* rutile TiO2 (P42/mnm), Ir on Ti's site, charge +2, spin 3/2, about D2h symmetry: DD-PBE0 on HSE06 geometries total spin population on the Ir atoms 1.51 electrons, total spin population on the O atoms 1.47 electrons, total spin population on the Ti atoms 0.02 electrons
* rutile SnO2 (P42/mnm), Ir_Sn, +1 charge state, total spin 1, close to D2h: PBEsol on HSE06 geometries total spin population on the Ir atoms 1.04 electrons, total spin population on the O atoms 0.95 electrons, total spin population on the Sn atoms 0.01 electrons